First-principles data

crystal	symmetry	case	method	remark	result
MgVO₃	#63	-1% biaxial strain in the (010) plane	rSCAN	-	net magnetic moment 0.2 μB/atom
C₉H₇N₅	#2	at 1.5 GPa	r2SCAN+D3(BJ)	-	calculated smallest direct gap 3.784 eV
In2AlGaP2As2	Cmm2	-	B3LYP	-	calculated band gap 1.8 eV
RbK₂Cu₃P₂	#166	-	r2SCAN meta-GGA	-	hole mass (harmonic mean over directions) 0.838 m_e
TaMoCo8Al2	P3m1	-	r2SCAN meta-GGA	doubtful	volume 12 Å³/atom
Ti₄Co₃IrP₄	#215	-	mBJ	-	onset of strong absorption (10 per μm) 2.075 eV; reflectance at 589 nm 52.20 %; refractive index at 589 nm 6.154; extinction coefficient at 589 nm 0.564; refractive index at 193 nm 2.100; extinction coefficient at 193 nm 2.064
PdPtSe₂O₆	#2	-3% uniaxial strain along [001], other dimensions held	rev-vdW-DF2	-	calculated band gap 0.7 eV
Cd₂WNbN₄	#187	at 10 GPa	PBEsol+DMFT	-	largest lasting moment of a d shell in the paramagnet 0.251 μB; largest instantaneous moment of a d shell 1.571 μB; mass enhancement of the quasiparticles 1.177
C₈H₆N₂O₂S₄	#2	-	BEEF-vdW	-	calculated smallest direct gap 1.413 eV
Pb₂CdSnTe₄	#166	-	SevenNet-l3i5 (machine-learned potential)	without LO-TO splitting	highest zone-center phonon frequency 134 cm-1
Cu4In2Al2S6TeSe	P1	at 1.5 GPa	r2SCAN meta-GGA	-	volume 21 Å³/atom
InTa₃Bi₅	#191	-1% biaxial strain in the (10-10) plane	r2SCAN meta-GGA	-	density of states within about 0.2 eV of the Fermi level 0.502 states/eV per atom; energy relative to the unstrained cell 1.552 meV/atom; mean in-plane stress, positive in tension -0.857 GPa